Simulation summary

AM05 run on CrPbS2 [R-3m] finished: density of states within about 0.2 eV of the Fermi level = 0.554 states/eV per atom, mean Fermi velocity = 3.623 10⁵ m/s, spin polarisation near the Fermi level = 80.51 %, largest spin moment on one atom = 2.756 μB
SCAN+rVV10 run on Gd2BiO2 [I4/mmm], +2% isotropic strain within the (001) plane finished: density of states within about 0.2 eV of the Fermi level = 0.127 states/eV per atom, spin polarisation near the Fermi level = -2.22 %, largest spin moment on one atom = 6.841 μB
HSE06 run on Zr2As [I4/mmm] finished: density of states within about 0.2 eV of the Fermi level = 0.490 states/eV per atom
LDA run on Zr3V2Zn [P4/mmm] (remark: not the ground state; doubtful) finished: density of states within about 0.2 eV of the Fermi level = 1.518 states/eV per atom
vdW-DF2 run on Ta4AuIn3 [P4/mmm] finished: density of states within about 0.2 eV of the Fermi level = 0.641 states/eV per atom
LDA run on NiSiP2 [P-4m2] finished: density of states within about 0.2 eV of the Fermi level = 0.387 states/eV per atom, mean Fermi velocity = 5.482 10⁵ m/s, shear modulus (Hill average) = 42.65 GPa, Young's modulus (Hill average) = 115.1 GPa, elastic constant C11 = 179.3 GPa, elastic constant C12 = 68.99 GPa
WC run on MgScRh4 [F-43m] finished: density of states within about 0.2 eV of the Fermi level = 0.784 states/eV per atom
AM05 run on VPd2Au [P4/mmm], -1.5% uniaxial strain along [100] finished: density of states within about 0.2 eV of the Fermi level = 0.862 states/eV per atom, mean Fermi velocity = 4.240 10⁵ m/s